Computed values

1. the reaction SiCl4* → SiCl3* + Cl* on Si-terminated tetragonal MoSi2(112) precovered with 4.0 N(CH3)2 per nm², 1.24 nm² cell: rev-vdW-DF2 (remark: this method missed its lab check on clean surfaces' barriers; the barrier may be too low, as DFT didn't follow the whole path) activation barrier relative to the adsorbed reactant 0.89 eV, saddle-point energy with respect to the gaseous reactant 0.52 eV
2. H2O2-mediated cleavage of the Ge–N bond in aqueous solution (O–O bond preserved, oxidised germanium nitride surface modelled as a GeF3-NHGe(OH)3 cluster), associative pathway, 3 additional explicit waters, etchant concentration 1 mol/L: LC-ωPBE-D3(BJ)/SMD//B3LYP-D4 (remark: this method missed its lab check) Gibbs free energy of the reactant complex relative to the separated reactants at 25 °C 25.3 kJ mol⁻¹, relative Gibbs energy of TS1 (Ge-O formation, 25 °C, separated reactants taken as zero) 36.7 kJ mol⁻¹, free energy of intermediate 1 (adduct) at 25 °C with respect to the separated reactants 3.6 kJ mol⁻¹, ΔG(IM2) relative to isolated reactants (adduct, T = 25 °C) 0.1 kJ mol⁻¹, relative free energy of TS3 (2 H transfers, 25 °C, isolated reactants = 0) 8.2 kJ mol⁻¹, ΔG(INT3, adduct) vs. separated reactants at 25 °C -20.8 kJ mol⁻¹